ScTaO4 [Pmn21], (010) surface, 12.6 Å film by hybrid DFT (HSE06) => surface energy 0.90 J m⁻²
barium silver gallium germanide BaAg2GaGe, film, in (100) orientation,, film thickness ~9 Å, plane indexed on the ordered lattice, Au replacing the outermost Ag atoms by DFT (r2SCAN) => calculated E_g 0.00 eV
KHI2 [I4/mcm] by MACE-MPA-0 (machine-learned potential) => V/N 35.7 Å³/atom
Mn3FePdNi5 [Pmm2] by DFT-PBEsol => calculated E_g 0.00 eV